Simulation summary

DFT-PBE run on HfSnO₄ [Cmmm], (100) surface, 3.4 Å thick finished: vacuum work function = 6.16 eV
DFT-PBEsol run on Al3InN4 [Pmmm] finished: ε_s = 54.1
DFT-PBEsol run on indium monobismuthide [P4/nmm], (100) surface, 9.8 Å thick finished: avg. NN distance r_NN = 3.120 Å, geometric slab thickness excluding atomic radii = 7.205 Å, minimum interatomic distance = 3.116 Å
DFT-PBEsol run on Al4As3P [P-43m], neutral Al-on-P antisite, 64-atom cell finished: mean outward relaxation of the nearest neighbours around the defect = 0.164 Å, largest displacement magnitude among host-lattice atoms = 0.164 Å